First-principles data

Task: estimate the HSE06 result for the Si_Al–C_O center in α-Al2O3 (charge 0, spin 1/2, about C1 symmetry, nucleus: O with 3 Al at 1.88 to 1.98 Å and 1 Si at 1.92 Å, 2.66 Å from the atom with the most spin).
Answer: isotropic ¹⁷O hyperfine constant A_iso -10.7 MHz, A_dip(¹⁷O) (A∥ = A_iso + 2A_dip) -3.97 MHz, ¹⁷O quadrupole coupling constant 3.06 MHz, quadrupole asymmetry parameter 0.48, atomic spin population (Voronoi partitioning) 0.024 electrons and s-orbital spin population in the atom's PAW sphere 0.001 electrons

Task: estimate the HSE06 result for the Y_Hf–Al_Hf center in m-HfO2 (charge -1, spin 1/2, about C1 symmetry, nucleus: O with 3 Hf at 2.04 to 2.13 Å, 4.9 Å from the atom with the most spin) (remark: this charge is never the stable one).
Answer: isotropic ¹⁷O hyperfine constant A_iso -3.03 MHz, A_dip(¹⁷O) (A∥ = A_iso + 2A_dip) -2.45 MHz, atomic spin population (Voronoi partitioning) 0.013 electrons and p-orbital spin population in the atom's PAW sphere 0.011 electrons